Calculated properties

An O atom (neighbours Ga at 1.90 Å (which has 5 O), Zn at 2.07 Å (5 O), In at 2.20 Å (6 O), In at 2.27 Å (7 O)) in amorphous In-Ga-Zn oxide (In:Ga:Zn = 10:1:1) (defect-free, quenched sample 3, 1 eV broadening, energy scale calibrated to ZnO's measured peak) was studied in r2SCAN with half a core hole (remark: such values missed their lab check; a learned potential made the glass), where its O K-edge absorption onset at a cross section of 0.25 Mb equals 531.72 eV, its center of mass of the O K-edge XAS spectrum between 528 and 548 eV equals 539.03 eV, its position of the 1st of 3 absorption peaks at the O K edge equals 535.4 eV, its hν at the 2nd of 3 O K-edge absorption maxima equals 537.1 eV and its E_peak (O K-edge absorption, peak 3 of 3) equals 541.0 eV.

the short-circuited Ru/wz-ZnO/Ru heterostructure with all layers (0001)-oriented (8 cation planes thick, hcp Ru strained to fit the film, abrupt single-domain model, at the interface that the polarization points toward) was studied in r2SCAN+rVV10 (remark: not checked against measurements), where its 2D density of Zn(film)···Ru(electrode) close contacts equals 25.9 per nm², its min. contact length (film Zn to electrode Ru) equals 2.60 Å and its ⟨d⟩ of Zn(film)–Ru(electrode) contacts equals 2.78 Å.

SnO2 (P42/mnm) with Mo on 6.25% of the Sn sites (1.7×10²¹ cm⁻³) (periodic array of neutral dopants, at the undoped r2SCAN lattice) was studied in r2SCAN (remark: not checked against measurements; dopant states pin the Fermi level, so the carrier count is an estimate), where its spin-orbit correction to the Fermi energy measured from the conduction band minimum of the undoped host with rigid bands at the same electron density equals 0.000 eV.

H2 adsorbed on a full inhibitor layer of butylphosphonic acid (bound by BuPO3H2 → PC4H10O3* + ½ H2; 5.4 per nm²) on clean W(110) (1.48 nm² slab cell, gas phase at 10 Pa) was studied in transition-state theory on rev-vdW-DF2//r2SCAN+rVV10 (remark: r2SCAN+rVV10 missed its lab check on layers' densities and losses), where its lg θ_eq for molecular adsorption at 250 °C, with no reactions considered equals -11.4.

Within CCSD(T)//ωB97X-D3(BJ), the gas-phase dissociative electron attachment e⁻ + Al(tBu) → Al + tBu⁻ (remark: not checked against measurements) is found to have a 0 K thermochemical limit for the reaction of 2.52 eV.

Within r2SCAN, Zn on Si's site next to interstitial F in diamond cubic Si [Fd-3m] (charge 0, Cs symmetry, local vibrational mode: the only one, mainly a stretch of Si-F) is found to have a KE(defect F)/KE(mode) of 0.64, a kinetic energy fraction of the mode localized on a Si neighbor at 1.64 Å from the defect F of 0.36 and an angle between ⟨111⟩ and the displacement of the defect F atom of 9 °.

Within ωB97M-V/SMD//B3LYP-D4, acid hydrolysis of the Ge–O bond in the GeO2 cluster model GeCl(OH)2-OGeH3 by aqueous H3O⁺ (associative attack at 1 molar etchant, with 3 more water molecules included explicitly) (remark: this method missed its lab check) is found to have an electronic energy of the reactant complex relative to the isolated reactants of -45.4 kJ/mol, an electronic energy of TS1 (Ge–O bond formation and H transfer) relative to the separated reactants of -17.7 kJ/mol, an E_el(INT1, adduct) − E_el(separated reactants) of -31.6 kJ/mol, an electronic energy change from the isolated reactants to transition state 2 (hydrogen transfer) of -26.2 kJ/mol, an E_elec rel. to isolated reactants (2nd intermediate, adduct) of -42.0 kJ/mol and an electronic energy of TS3 (Ge-O bond cleavage) relative to the separated reactants of -20.9 kJ/mol.

CH3 adsorbed on amorphous SiO2 with 4.1 OH per nm² (coverage 0.69 per nm², intact) was studied in RPBE-D3//r2SCAN+rVV10 (remark: the same calculation in r2SCAN+rVV10 missed its lab check; one small patch, and a learned potential made the glass; the surface is metastable, as it has a lower form), where its E_slab+ads − E_slab − E_ads,free equals -0.15 eV.

Within PBEsol + Boltzmann transport with a constant mean free path, GePt3 [#140] (r²SCAN geometry) (remark: the same calculation in r2SCAN missed its lab check; the lattice has imaginary phonons at 295 K in one or more functionals) is found to have a normal Hall coefficient at 295 K (low field along a, negative for n-type conduction) of 9.21 ×10⁻¹⁰ m³/C, a low-field ordinary Hall coefficient R_H at 295 K for B ∥ c of -23.0 ×10⁻¹⁰ m³/C and an ordinary ⟨R_H⟩ (295 K, B → 0, orientation average) of -1.52 ×10⁻¹⁰ m³/C.

An O atom (bonded to 3 In; 2.65 Å from the defect) at an O vacancy holding one H (charge -1; as H on metal; the missing O was bonded to 3 In; nearest metals In at 1.8 Å, In at 1.9 Å, In at 2.2 Å, In at 3.5 Å and In at 3.5 Å) in a-In2O3 was studied in HSE06 on r2SCAN geometries (remark: such values missed their lab check; a learned potential made the glass; it may ionize in a larger cell; metals trap two of the electrons, and in HSE06 such forms are almost never as stable as charge +1), where its ¹⁷O quadrupolar coupling constant C_Q equals 4.03 MHz.

Within ωB97M-V//ωB97X-D3(BJ), the gas-phase electron-impact dissociative ionization CF3CH2OCF2CHF2 + e⁻ → CF3CH2⁺ (rearranged) + CHF2CF2O + 2e⁻ (parent molecule: 1,1,2,2-tetrafluoroethyl 2,2,2-trifluoroethyl ether) is found to have a 0 K thermochemical limit for the reaction of 12.79 eV.

Fe on Ti's site in rutile TiO2 [P42/mnm] (charge -2, spin 2, about D2h symmetry, nucleus: O with 2 Ti at 1.88 Å and 1 Fe at 2.04 Å, 2.04 Å from the atom with the most spin, mean of 2 alike) was studied in HSE06, where its smallest-magnitude principal value of the ¹⁷O hyperfine tensor equals -9.47 MHz, its ¹⁷O A-tensor eigenvalue of intermediate magnitude equals -9.47 MHz, its ¹⁷O A-tensor eigenvalue of largest magnitude equals -12.3 MHz and its A_iso^core(¹⁷O) equals 0.46 MHz.

amorphous gallium zinc oxide (5:1 Ga:Zn) with one O replaced by N (at the oxygen site whose three bonds to gallium measured 1.81, 1.87 and 1.96 Å before defect formation) was studied in HSE06 (remark: a learned potential made the glass; not checked against measurements, and a related check on crystals missed; one site in one model), where its trap level E_t − E_v (+1/−1) equals 1.68 eV.

CH3C(CH3)NC(CH3)NC(CH2)CH2/Cu(111) was studied in rev-vdW-DF2, where its adsorbate net charge from Bader charge analysis equals -0.24 e, its ΔΦ_ads at an area of 1.41 nm² per adsorbate equals -1.41 eV and its highest adsorbate normal-mode frequency (harmonic approximation) equals 3108 cm⁻¹.

C at the Σ17 (530)[001] symmetric tilt grain boundary in bcc Mo (interstitial, 1.15 solute atoms per nm²) was studied in PBEsol + Landauer transport (remark: the same calculation in r2SCAN missed its lab check on pure metals' clean boundaries; may not be converged), where its additional specific resistance due to the solute equals -0.055 fΩ m², its RA product equals 0.756 fΩ m², its R̄ equals 48.3 % and its G/A (Landauer) equals 0.6389 ×10¹⁵ S/m².

a Pca2_1 Hf0.5Zr0.5O2 (001) slab in vacuum (6 cation layers) (alternating hafnium and zirconium planes, polar direction c, 1 by 2 cell of area 53 Å² in which the positive face gains 2 OH⁻ and the negative face gains 2 H⁺) was studied in r2SCAN+rVV10 (remark: not checked against measurements), where its ⟨d_M–O⟩ for μ_2-O at the positive polar surface equals 1.99 Å, its average net atomic charge (Bader) of oxygen with 2 cation neighbors at the polarization's positive face equals -1.29 e, its ⟨d_M–O⟩ for μ_3-O at the positive polar surface equals 2.18 Å, its average net atomic charge (Bader) of oxygen with 3 cation neighbors at the polarization's positive face equals -1.28 e, its ⟨d_M–O⟩ for μ_4-O at the positive polar surface equals 2.23 Å and its average net atomic charge (Bader) of oxygen with 4 cation neighbors at the polarization's positive face equals -1.38 e.

Within r2SCAN, near-interface regular Si–O bond, a-SiO2 on a-InGaZnO4 (0.1 Å into the amorphous InGaZnO4 from interface 2, total charge 0, reaction: Si-O + HF → Si-F + H-O) (remark: one path at one site in one model; may include a change elsewhere in the stack; only H's modes are counted, with one too many at the saddle; not checked against measurements) is found to have a ZPE correction to E_a,fwd with ordinary hydrogen (protium) of -0.001 eV, a ZPE(TS) − ZPE(initial state), D isotope of 0.000 eV, a ZPVE correction to the reverse reaction barrier with H of -0.027 eV, a ZPE correction to the reverse activation energy (D) of -0.019 eV, a zero-point energy of the products minus that of the reactants, with hydrogen of 0.027 eV and a zero-point energy contribution to ΔE of reaction, with deuterium of 0.019 eV.

Within r2SCAN + Boltzmann transport with a constant relaxation time, ClHSc [#166] (r²SCAN geometry) (remark: this method missed its lab check on Hall coefficients for a constant mean free path; without dispersion, so weakly bound layers or chains may lie too far apart; a component's sign depends on the scattering that is assumed; so anisotropic that a polycrystal's value can lie far from the mean; numerically unsure, as it hardly conducts in one direction) is found to have a normal Hall coefficient at 295 K (low field along a, negative for n-type conduction) of -36.8 ×10⁻¹⁰ m³/C, a low-field ordinary Hall coefficient R_H at 295 K for B ∥ c of 32.8 ×10⁻¹⁰ m³/C and an ordinary ⟨R_H⟩ (295 K, B → 0, orientation average) of -13.6 ×10⁻¹⁰ m³/C.

the gas-phase ion-pair formation e⁻ + SbMe2(iPr) → SbMe(iPr)⁺ + CH3⁻ + e⁻ was studied in PBE0-D3(BJ)//ωB97X-D3(BJ) (remark: not checked against measurements), where its 0 K thermochemical limit for the reaction equals 9.75 eV.

A Zn atom (neighbours O at 1.90, 1.97, 2.03 and 2.27 Å; H at 1.85 Å; nearest metal Zn at 2.91 Å; 1.85 Å from the defect) at interstitial H (charge 0; as H on metal; nearest metals Zn at 1.7 Å, Zn at 1.9 Å, Ga at 2.9 Å, Zn at 3.6 Å and Ga at 3.7 Å) in amorphous Ga-Zn-O with Ga:Zn = 1:2 was studied in HSE06 on r2SCAN geometries (remark: a learned potential made the glass; the structure isn't a minimum in HSE06; this form is never the stable one in HSE06), where its s-orbital spin population in the atom's PAW sphere equals -0.010 electrons, its on-site p spin magnetisation within the PAW radius equals -0.003 electrons and its n_d↑ − n_d↓ in the atom's PAW sphere equals 0.050 electrons.

Within ωB97M-V//ωB97X-D3(BJ), gaseous CF3CFCH (remark: not checked against measurements) is found to have an electron affinity E(optimized neutral) − E(optimized anion) of 2.34 eV.

Within ωB97M-V//r2SCAN+rVV10, the ligand transfer F* + Hhfac → hfac* + HF, which hands hfac to a top Hf atom (originally bonded to 6 F) on (-111) facet of HfF4 (cell area 1.78 nm²) (remark: r2SCAN+rVV10 missed its lab check on barriers) is found to have an energy barrier from the adsorbed state of 0.79 eV, a TS energy relative to separated reactants of -0.34 eV, an E_TS − E_products(ads) of 0.83 eV and a largest cumulative energy rise from any state to a later one on the reaction and desorption pathway of 0.79 eV.

Within rev-vdW-DF2, the reaction CH2C(O)CHC(C)O* → CH2C(CH)O* + CCO* on Ru(0001) (remark: not checked against measurements) is found to have an energy of reaction with all species adsorbed separately of 0.13 eV.

An O atom (bonded to 2 Ga and 1 Zn; 3.07 Å from the defect) at interstitial H (charge +1; as a hydroxyl; nearest metals Ga at 2.4 Å, Zn at 2.5 Å, Zn at 2.6 Å, In at 2.9 Å and Zn at 2.9 Å) in amorphous InGaZnO4 (cooled at 270 K/ps) was studied in r2SCAN (remark: such values missed their lab check; a learned potential made the glass; includes a lasting rearrangement of the glass), where its ¹⁷O quadrupolar coupling constant C_Q equals 5.62 MHz and its electric field gradient asymmetry parameter equals 0.63.